Simulation summary

revTPSS gives SrSn2Te3 [C2/m, #12] a theoretical energy band gap of 0.79 eV.

LC-ωPBE predicts that ordered Sc0.75Al0.25N [C2/m, #12] has a theoretical energy band gap of 6.16 eV.

r²SCAN+rVV10 predicts that AuAlS2 [R-3m, #166] has a theoretical energy band gap of 1.92 eV.

HSE06+D3(BJ) predicts that Hf2ZrSnSe8 [P3m1, #156] (+2.4% shear strain between [11-20] and [0001]) has a theoretical energy band gap of 1.03 eV.

DFT-HSE06 gives Mn2SnS4 [Cmmm, #65] (+2.25% shear strain between [010] and [100]) a theoretical energy band gap of 1.49 eV.

HSE12s predicts that Ba3SrZn2P2Sb2 [Pm, #6] has a theoretical energy band gap of 1.01 eV.

DFT-HSE06 predicts that BeHgMg2Se4 [R3m, #160] (on the lattice of BeHgMg2S4) has a theoretical energy band gap of 2.11 eV.

r²SCAN+rVV10+SOC gives hexagonal tungsten silicide [P6222, #180] (+1% uniaxial strain along [1-100], other dimensions held) (remark: doubtful: the gap is so narrow that the bands may be crossed or inverted) a theoretical energy band gap of 0.08 eV. Experiment gives WSi2 (hexagonal, P6222) a band gap of 0.4 eV (film, resistivity vs temperature).